DFT results

## O2 interstitial in melt-quenched amorphous InGaZnO4 (quench rate: 270 K/ps)
HSE06 results
remark: a learned potential made the glass; not checked against measurements, and a related check on crystals missed
standard deviation over sites beside voids of the transition level (0/-2): 0.20 eV
standard deviation over sites beside voids of the transition level (0/-1): 0.28 eV
standard deviation over sites beside voids of the transition level (-1/-2): 0.28 eV

## O2_i molecule in a-In-Ga-Zn-O at an In:Ga:Zn atomic ratio of 5:1:3
DD-PBE0 results
remark: a learned potential made the glass; not checked against measurements, and a related check on crystals missed; the sites that gave a value needn't be typical
standard deviation over sites beside voids of the transition level (0/-2): 0.34 eV

## an interstitial O2 molecule in amorphous In-Ga-Zn oxide (In:Ga:Zn = 3:1:2)
DD-PBE0 results
remark: a learned potential made the glass; not checked against measurements, and a related check on crystals missed
standard deviation over sites beside voids of the transition level (0/-2): 0.36 eV
standard deviation over sites beside voids of the transition level (0/-1): 0.52 eV
standard deviation over sites beside voids of the transition level (-1/-2): 0.39 eV

## an interstitial O2 molecule in amorphous In-Zn oxide (In:Zn = 5:1)
DD-PBE0 results
remark: a learned potential made the glass; not checked against measurements, and a related check on crystals missed
standard deviation over sites beside voids of the transition level (0/-2): 0.19 eV
standard deviation over sites beside voids of the transition level (0/-1): 0.26 eV
standard deviation over sites beside voids of the transition level (-1/-2): 0.27 eV

## O2_i molecule in a-In-Ga-Zn-O at an In:Ga:Zn atomic ratio of 3:1:1
r2SCAN results
remark: a learned potential made the glass; not checked against measurements, and a related check on crystals missed
standard deviation over sites beside voids of the transition level (0/-2): 0.12 eV
standard deviation over sites beside voids of the transition level (0/-1): 0.21 eV
standard deviation over sites beside voids of the transition level (-1/-2): 0.12 eV

## O2_i molecule in a-In-Ga-Zn-O at an In:Ga:Zn atomic ratio of 4:1:1
DD-PBE0 results
remark: a learned potential made the glass; not checked against measurements, and a related check on crystals missed
standard deviation over sites beside voids of the transition level (0/-2): 0.19 eV
standard deviation over sites beside voids of the transition level (0/-1): 0.19 eV
standard deviation over sites beside voids of the transition level (-1/-2): 0.36 eV

## O2_i molecule in a-In-Ga-Zn-O at an In:Ga:Zn atomic ratio of 2:3:1
r2SCAN results
remark: a learned potential made the glass; not checked against measurements, and a related check on crystals missed
standard deviation over sites beside voids of the transition level (0/-2): 0.15 eV
standard deviation over sites beside voids of the transition level (0/-1): 0.19 eV
standard deviation over sites beside voids of the transition level (-1/-2): 0.24 eV

## O2 interstitial in amorphous In-Ga oxide with a cation ratio of In:Ga = 1:1
HSE06 (relaxed in HSE06) results
remark: a learned potential made the glass; not checked against measurements, and a related check on crystals missed
standard deviation over sites beside voids of the transition level (0/-2): 0.25 eV
standard deviation over sites beside voids of the transition level (0/-1): 0.28 eV
standard deviation over sites beside voids of the transition level (-1/-2): 0.41 eV

## O2 interstitial in amorphous In-Zn oxide with a cation ratio of In:Zn = 1:5
HSE06 (relaxed in HSE06) results
remark: a learned potential made the glass; not checked against measurements, and a related check on crystals missed; the sites that gave a value needn't be typical
standard deviation over sites beside voids of the transition level (0/-2): 0.31 eV
standard deviation over sites beside voids of the transition level (0/-1): 0.35 eV

## an interstitial O2 molecule in amorphous In-Ga-Zn oxide (In:Ga:Zn = 1:1:4)
r2SCAN results
remark: a learned potential made the glass; not checked against measurements, and a related check on crystals missed
standard deviation over sites beside voids of the transition level (0/-2): 0.13 eV
standard deviation over sites beside voids of the transition level (0/-1): 0.14 eV
standard deviation over sites beside voids of the transition level (-1/-2): 0.19 eV

## O2 interstitial in amorphous In-Ga oxide with a cation ratio of In:Ga = 1:2
HSE06 results
remark: a learned potential made the glass; not checked against measurements, and a related check on crystals missed
standard deviation over sites beside voids of the transition level (0/-2): 0.22 eV
standard deviation over sites beside voids of the transition level (0/-1): 0.34 eV
standard deviation over sites beside voids of the transition level (-1/-2): 0.18 eV